According to RPBE on rescaled PBEsol geometries, a freestanding 4 nm (111) film of Co (cobalt metal) (space group Fm-3m, No. 225) (20-monolayer film, J ∥ [1-21], 300 K) (remark: not checked against measurements; a lower magnetic state may have been missed) has a ballistic conductance normalised to width of 63.8 G₀/nm, an area-normalized ballistic conductance of 1.21 ×10¹⁵ S/m², a specific ballistic conductance (G/A) divided by its bulk value of 0.756, a bulk-normalized conductivity (CRTA, same τ as bulk) of 0.792 and a relative contribution of the majority spin channel to the total ballistic conductance of 39 %.

According to r2SCAN+rVV10, a top Zr atom (originally bonded to 6 F; already out on the surface, 6.4 Å from its lattice site) carrying 4 H (the surface has 4 F fewer) on fluorinated (-111) surface of monoclinic ZrO2 with 18.0 F atoms per nm² (reconstructed surface, 1.33 nm² cell) (remark: includes a rearrangement of the surface; the surface has many rebuilt forms, and lower ones may exist; the surface is metastable, as it has a lower form) has a Bader charge of the Zr atom of 2.45 e, an overall QTAIM (Bader) charge of the ligands of -2.10 e, a displacement of the Zr atom away from the surface of -2.96 Å, a bond length from the Zr atom to its nearest bonded surface atom of 2.05 Å and a number of unbroken bonds between the Zr atom and the surface of 5.

At the r2SCAN ΔSCF on r2SCAN+rVV10 geometries level, a surface Ti atom (bonded to H and 8 Si, and to Si of the adsorbate; 0.1 Å below the adsorbate-free surface's top heavy atom) beside intact adsorbed SiH2(NHtBu)2 on clean (001) face of TiSi2 in the C54 structure (θ = 0.64 nm⁻²) (remark: its lab check passed, but had no case like this; the thin slab distorts; the surface is metastable, as it has a lower form; at best metastable, as a reacted form is lower) shows a Ti 2p3/2 binding energy shift relative to the substrate peak of 0.41 eV, a Ti 2p3/2 core-level shift excluding final-state screening, relative to the same line of the substrate of 0.69 eV and a final-state contribution to the Ti 2p3/2 core-level shift relative to the substrate peak of -0.28 eV.

According to r2SCAN+rVV10, a gain peak (mostly the symmetric Si-H stretch of SiH3 bonded to Si) in the infrared difference spectrum (after less before, reacting groups only, field normal to the surface, 20 cm-1 line width) of the step SiH4(g) → SiH3* + H* (at an adatom and the nearest rest atom (bare Si and bare Si)) on clean silicon (111)-2×2 with adatoms (1.5 nm² supercell) (remark: not checked against measurements; the product may have lower forms) has an infrared intensity per cell of a single line as high as the gain peak of 19 km/mol.

At the PBEsol ΔSCF on r2SCAN+rVV10 geometries level, a surface Mo atom (bonded to 10 Mo, and to 2 O of the adsorbate; 0.1 Å above the adsorbate-free surface's top heavy atom) beside intact adsorbed SO2 on bare Mo(110) (coverage 0.89 per nm²) (remark: at best metastable, as a reacted form is lower) shows a Mo 3d5/2 binding energy (referenced to the Fermi level, calibrated to one measured line) of 227.96 eV and a Mo 3d5/2 binding energy shift relative to the substrate peak of 0.06 eV.

At the rev-vdW-DF2 level, the reaction chd* → cyclo[CH2CHCHCHCHCH]* + H* on Ru(0001) precovered with 2.9 CH2CHCH2 per nm² (1.02 nm² cell, chd: 1,3-cyclohexadiene) shows a r(C···H) of the scissile bond in the transition structure of 1.43 Å, a ν_imag of the transition state (magnitude, slab frozen) of 720 1/cm, a q_Bader(ads) at the TS of -0.48 e and an E_ZPE(TS) − E_ZPE(IS) of -0.11 eV.

According to PBEsol on r2SCAN geometries, an added Mg atom in a-MoN (atom relaxed after insertion at the largest voids, unweighted mean over sites) (remark: the same calculation in r2SCAN missed its lab check; a learned potential made the glass; the glass settled further at some sites; single hops understate the barrier to diffusion) has a migration barrier of the lowest-energy single hop, relative to its starting site of 1.58 eV and a saddle-point solution energy of the lowest-barrier hop vs. bulk Mg of 0.56 eV.

At the HISS level, the (Sc_Hf + V_O) complex in baddeleyite-type hafnium dioxide (3-fold Hf-coordinated O site, mean distance 2.08 Å, total magnetic moment 0 μB for q = +1 and 1 μB for q = 0, metastable configuration for q = 0) (remark: the host also self-traps holes; such values missed their lab check) shows a vertical optical emission energy, defect to valence band, charge 0 before capture of 3.34 eV and an E_abs for hole photoemission to the valence band from q = +1 (vertical) of 6.07 eV.